We ran a mean-field microkinetic model on optB88-vdW//rev-vdW-DF2 (worse than guessing on published processes) on a Ti(C6H6)2/purge/SiHCl3/purge/H2/purge thermal ALD cycle for TiSi2 on C54-TiSi2(111) (Si-terminated) (doses: 10 Pa for 2 s then 100 Pa for 10 s then 100 Pa for 10 s, with 5 s purges) (remark: this model missed its lab check; the model has no sink for the precursor's carbon, so any that stays limits growth; saturation is unsure, as dense layers rebuild the surface; etching, with solid TiC favoured; that may be false, as this functional puts deposition too far uphill) and found that its net Si deposition per ALD cycle at 200 °C is -1.8 atoms/nm² and its net Ti deposition per ALD cycle at 200 °C is -0.92 atoms/nm².
When thermal AB-cycle ALD of WSi2 (A = WCl6, B = SiH2I2) on Si-terminated tetragonal WSi2(112) (doses: 10 Pa for 2 s then 100 Pa for 10 s, with 5 s purges) is calculated with a mean-field microkinetic model on rev-vdW-DF2 (worse than guessing on published processes) (remark: this model missed its lab check; some by-products' volatility is assumed; saturation is unsure, as dense layers rebuild the surface; no growth of WSi2; that may be false, as this functional puts deposition too far uphill), the net Si deposition per ALD cycle at 300 °C is 0.00 atoms/nm² and the net W deposition per ALD cycle at 300 °C is 0.00 atoms/nm².